Calculations on the (112̄0) facet of SrRh₂O₆ (P3̄1m) (slab thickness = 7.8 Å) with HSE (remark: doubtful: the cells may be in different spin or electronic states, so their differences needn't come from the stated change) yield a largest spin moment on one atom of 0.533 μB.
Calculations on the (110) facet of Ba₂FeBiO₆ (Fm3̄m) (slab thickness = 8.7 Å) with r2SCAN+rVV10 (remark: not the ground state) yield a largest spin moment on one atom of 3.970 μB.
Calculations on the (101̄0) facet of NiPbF₆ (R3̄) (slab thickness = 6.0 Å) with r2SCAN+rVV10 yield a largest spin moment on one atom of 1.745 μB.
With GGA-PBEsol, we obtain for the (100) facet of Pb₂HfRuO₆ (I4/m) (slab thickness = 5.6 Å) a largest spin moment on one atom of 0.000 μB.
Calculations on Zn₁₇AgSe₁₈ (R3m) with rMS-RPBEl (remark: doubtful) yield a largest spin moment on one atom of 0.041 μB.
Calculations on O substituting for Cl in Ba2NCl (R-3m) (14.3% O) with HSE (remark: doubtful: differences from other cells or methods may come from unequal k-meshes, smearings or other settings) yield a largest spin moment on one atom of 0.466 μB.
Calculations on CuFe₄NiO₈ (C2/m) with mTASK yield a largest spin moment on one atom of 4.326 μB.
Calculations on the (110) facet of VPd₂Zn (P4/mmm) (slab thickness = 7.7 Å) with DFT-LDA (remark: doubtful: the result may owe much to the strain of another method's geometry) yield a largest spin moment on one atom of 1.770 μB.
Calculations on a neutral vacant nitrogen site (Vac_N) (site 3 of 4) in Sn₃Ge₂SiN₈ (R3m) (56-site supercell) with HISS yield a largest spin moment on one atom of 0.128 μB.
With HLE16, we obtain for MgMnF₄ (P2₁/c) a largest spin moment on one atom of 4.737 μB.
With HISS, we obtain for BaCuCoF6 (C2) a largest spin moment on one atom of 2.705 μB.
Calculations on a thin film exposing the (110) face of CrZn₄ (around 13 Å thick, {210} surface in the parent cubic setting, substitutional Cd on the outermost Zn sites) with GGA-PBEsol (remark: doubtful: the result may have an error that comes from the set-up or the analysis) yield a largest spin moment on one atom of 3.316 μB.
Calculations on RuTlF₆ (R3̄) with GGA-PBEsol yield a largest spin moment on one atom of 1.716 μB.
With r2SCAN+rVV10, we obtain for molybdenum incorporated on the copper sublattice (Mo_Cu) in copper metasilicate (CuSiO₃) (Pmma) (site fraction 1/6) (remark: not the ground state; doubtful: the result may have an error that comes from the set-up or the analysis) a largest spin moment on one atom of 1.748 μB.
With MS0, we obtain for fergusonite dysprosium niobate a largest spin moment on one atom of 4.804 μB.
With HISS, we obtain for the (112̄0) facet of HCoO₂ (R3̄m) (slab thickness = 11.4 Å) a largest spin moment on one atom of 3.002 μB.